DFT results

| compound | symmetry | case | theory | substitutional energy [eV] |
|---|---|---|---|---|
| Pt2PdZn4 | I4/mmm, No. 139 | Li replacing Zn (LiZn), site fraction 1/16 | PET-MAD-S 1.6 (machine-learned potential) | -0.25 |